Simulation summary

A defect pair of a substitutional In atom and a substitutional As atom (In_{Ge}–As_{Ge}) in alpha-Ge (at the measured lattice, charge 0, atom: Ge with 3 Ge at 2.42 to 2.43 Å and 1 In at 2.55 Å, 2.6 Å from the defect) was studied in HSE06 ΔSCF on r2SCAN geometries (remark: such values missed their lab check; one k-point can split like atoms by about 0.3 eV), where its Ge 2p binding energy shift with respect to the pristine bulk equals -0.39 eV.